First-principles data

compound & symmetry & system & method & remark & result \\
\hline
CaPd$_6$Sn$_6$ & C2/m & substitutional antimony on the tin site (site 2 of 3), 1 in 12 & DFT (r2SCAN) & - & density of states within about 0.4 eV of the Fermi energy 0.391 states/eV per atom \\
In$_3$Mg$_2$Rh & Pmma & - & SCAN & - & density of states within about 0.4 eV of the Fermi energy 0.315 states/eV per atom \\
MgZn5SSe5 & Cm & - & r²SCAN0 & - & calculated largest gap near E$_F$ 3.708 eV; calculated highest occupied to lowest unoccupied eigenvalue gap 3.708 eV \\
CaCuF$_6$ & R-3 & neutral interstitial hydrogen atom, 32-atom cell, from the pure elements & r²SCAN+D3(BJ) & doubtful: it includes the strain energy of another functional's geometry & defect formation enthalpy ΔH$_f$ -2.94 eV \\